HSE06 gives a (100) film of Pd<sub>5</sub>Ni<sub>7</sub> (t<sub>film</sub> ≈ 12 Å, surface ∥ parent {10-12}_hex, Ge replacing the outermost Pd) a magnetic moment per atom of 0.6 Bohr magnetons per atom. WC predicts that CeTiGe (I4/mmm, No. 139) has a magnetic moment per atom of 0.3 Bohr magnetons per atom. LDA predicts that the (11-20) surface of CsReCl6 (R-3) (4.7 Å film) has a magnetic moment per atom of 0.2 Bohr magnetons per atom. r2SCAN+rVV10 predicts that the (11-20) face of AgMnSe<sub>2</sub> (P-3m1, No. 164) (thickness t = 5.6 Å) has a magnetic moment per atom of 1.0 Bohr magnetons per atom. r²SCAN predicts that the (001) surface of MnP-type FeAs (Pnma) (8.9 Å film) (remark: not the ground state) has a magnetic moment per atom of 0.9 Bohr magnetons per atom. HSE06 gives the (100) surface of Mn2CrCGe (I4/mcm) (5.2 Å film) a magnetic moment per atom of 1.9 Bohr magnetons per atom. r²SCAN gives FeZn (P4/mmm, No. 123) a magnetic moment per atom of 1.2 Bohr magnetons per atom. GGA-PBEsol predicts that CeYAg<sub>4</sub>In<sub>2</sub> (P4/mmm, No. 123) has a magnetic moment per atom of 0.1 Bohr magnetons per atom. GGA-PBEsol gives the (110) face of LiTiSi<sub>2</sub>O<sub>6</sub> (C2/c, No. 15) (thickness t = 12.6 Å) a magnetic moment per atom of 0.1 Bohr magnetons per atom. optB88-vdW gives FeCo<sub>6</sub>Pd<sub>2</sub> (C2/m, No. 12) a magnetic moment per atom of 1.5 Bohr magnetons per atom. rSCAN gives rutile VO<sub>2</sub> a magnetic moment per atom of 0.3 Bohr magnetons per atom. BEEF-vdW predicts that CrCuMn<sub>2</sub>O<sub>4</sub>F<sub>4</sub> (Immm, No. 71) has a magnetic moment per atom of 0.9 Bohr magnetons per atom. WC gives LaCu<sub>2</sub>F<sub>6</sub> (C2/m, No. 12) a magnetic moment per atom of 0.1 Bohr magnetons per atom. r²SCAN gives a (101) film of Fe<sub>3</sub>Pt<sub>2</sub>Pd (~10 Å thick ({301} of the parent tetragonal lattice)) a magnetic moment per atom of 1.8 Bohr magnetons per atom. r²SCAN predicts that the (001) surface of Pt8Ni (I4/mmm) (5.8 Å film) has a magnetic moment per atom of 0.3 Bohr magnetons per atom. GGA-PBEsol predicts that HfIrCoAl (F-43m, No. 216) has a magnetic moment per atom of 0.2 Bohr magnetons per atom. OFR2 gives Co<sub>7</sub>Pt (Fm-3m, No. 225) a magnetic moment per atom of 1.5 Bohr magnetons per atom. PBEsol+SOC gives Mg<sub>3</sub>VRh<sub>4</sub> (P4/mmm, No. 123) a magnetic moment per atom of 0.0 Bohr magnetons per atom. HSE06 gives the (001) face of HfMn<sub>4</sub>As<sub>2</sub> (P4<sub>2</sub>/mnm, No. 136) (thickness t = 9.4 Å) a magnetic moment per atom of 2.0 Bohr magnetons per atom. BEEF-vdW gives the (001) face of YbFe<sub>4</sub>Ge<sub>2</sub> (P4<sub>2</sub>/mnm, No. 136) (thickness t = 9.4 Å) (remark: 4f moments left out) a magnetic moment per atom of 1.1 Bohr magnetons per atom. GGA-PBEsol predicts that RuCo3Cu4Au (Imm2) has a magnetic moment per atom of 0.7 Bohr magnetons per atom. r²SCAN predicts that the (100) face of U<sub>2</sub>Pt<sub>2</sub>In (P4<sub>2</sub>/mnm, No. 136) (thickness t = 3.7 Å) has a magnetic moment per atom of 0.8 Bohr magnetons per atom. vdW-DF2 gives the (110) surface of CoPdNi2 (P4/mmm) (9.1 Å film) a magnetic moment per atom of 0.9 Bohr magnetons per atom. r²SCAN gives Cr<sub>3</sub>Fe<sub>2</sub>Al<sub>6</sub> (Immm, No. 71) a magnetic moment per atom of 1.0 Bohr magnetons per atom.